Simulation summary

Q: What does PBE give for CoZnTe2 in P3m1 (ε_biax = +1.5% in the (11-20) plane, all other strains zero)?
A: The mean nearest-neighbour (NN) spacing is 2.600 Å, the distance from zinc to the closest atom in its first coordination shell is 2.661 Å and the maximum distance from Zn to its first-shell neighbors is 2.712 Å.

Q: What does PBEsol give for FeCoPd2 in Fm-3m (lattice fixed to that of FeCoMn2)?
A: The mean nearest-neighbour (NN) spacing is 2.415 Å and the average Pd-site bond length (8 nearest neighbors) is 2.415 Å.

Q: What does r2SCAN give for lautite (CuAsS) in Pnma (ε_biax = +2% in the (001) plane, all other strains zero)?
A: The mean nearest-neighbour (NN) spacing is 2.292 Å, the distance from copper to the closest atom in its first coordination shell is 2.308 Å and the maximum distance from Cu to its first-shell neighbors is 2.419 Å.

Task: estimate the PBEsol result for WMoN2 in P-3m1 (ε_biax = +1% in the (0001) plane, all other strains zero).
Answer: mean nearest-neighbour (NN) spacing 2.178 Å, distance from nitrogen to the closest atom in its first coordination shell 2.175 Å and maximum distance from N to its first-shell neighbors 2.186 Å

Q: What does r2SCAN give for Nb3MoO6 in R3 (ε_biax = +1% in the (0001) plane, all other strains zero)?
A: The mean nearest-neighbour (NN) spacing is 2.104 Å, the distance from oxygen to the closest atom in its first coordination shell is 2.097 Å and the maximum distance from O to its first-shell neighbors is 2.174 Å.

Q: What does r2SCAN give for Ba3Ti2SnO9 in Cmmm (strained +3.38% in shear between [010] and [100])?
A: The mean nearest-neighbour (NN) spacing is 2.152 Å, the distance from oxygen to the closest atom in its first coordination shell is 1.938 Å and the maximum distance from O to its first-shell neighbors is 2.115 Å.

Task: estimate the PBEsol result for HfNbTi2Si4 in Pmmm (ε_biax = +1.5% in the (100) plane, all other strains zero).
Answer: mean nearest-neighbour (NN) spacing 2.614 Å, distance from hafnium to the closest atom in its first coordination shell 2.705 Å and maximum distance from Hf to its first-shell neighbors 3.005 Å

Q: What does r2SCAN give for In3Al2As5 in Cm (ε_biax = +1.5% in the (001) plane, all other strains zero)?
A: The mean nearest-neighbour (NN) spacing is 2.550 Å, the distance from indium to the closest atom in its first coordination shell is 2.640 Å and the maximum distance from In to its first-shell neighbors is 2.676 Å.

Q: What does PBE give for CdHgZn2S4 in P3m1 (lattice fixed to that of MgHgZn2S4)?
A: The mean nearest-neighbour (NN) spacing is 2.407 Å and the average Cd-site bond length (4 nearest neighbors) is 2.504 Å.

Q: What does PBEsol give for VP2 in C2/m (lattice fixed to that of NbP2)?
A: The mean nearest-neighbour (NN) spacing is 2.482 Å and the average V-site bond length (8 nearest neighbors) is 2.560 Å.

Task: estimate the PBEsol result for In5P2Sb3 in R3m (ε_biax = -2.25% in the (11-20) plane, all other strains zero).
Answer: mean nearest-neighbour (NN) spacing 2.630 Å, distance from indium to the closest atom in its first coordination shell 2.507 Å and maximum distance from In to its first-shell neighbors 2.779 Å

Q: What does rev-vdW-DF2 give for SnBi4Te7 in P-3m1 (ε_biax = +3.6% in the (0001) plane, all other strains zero)?
A: The mean nearest-neighbour (NN) spacing is 3.174 Å, the distance from tin to the closest atom in its first coordination shell is 3.232 Å and the maximum distance from Sn to its first-shell neighbors is 3.232 Å.

Q: What does PBEsol give for a sheet of GeS (+1% in-plane biaxial strain)?
A: The mean nearest-neighbour (NN) spacing is 2.374 Å, the z_max − z_min of the atomic positions is 2.421 Å, the distance from sulfur to the closest atom in its first coordination shell is 2.374 Å and the maximum distance from S to its first-shell neighbors is 2.514 Å.

Task: estimate the rev-vdW-DF2 result for SnReSe4 in P-6m2 (ε_biax = +1.6% in the (0001) plane, all other strains zero).
Answer: mean nearest-neighbour (NN) spacing 2.664 Å, distance from rhenium to the closest atom in its first coordination shell 2.584 Å and maximum distance from Re to its first-shell neighbors 2.584 Å

Task: estimate the PBE result for MgMnS2 in C2/m (strained +0.75% in shear between [001] and [010]).
Answer: mean nearest-neighbour (NN) spacing 2.442 Å, distance from manganese to the closest atom in its first coordination shell 2.398 Å and maximum distance from Mn to its first-shell neighbors 2.570 Å

Task: estimate the PBE result for GeSi3 in R3m (ε_biax = +4.5% in the (0001) plane, all other strains zero).
Answer: mean nearest-neighbour (NN) spacing 2.429 Å, distance from silicon to the closest atom in its first coordination shell 2.393 Å and maximum distance from Si to its first-shell neighbors 2.496 Å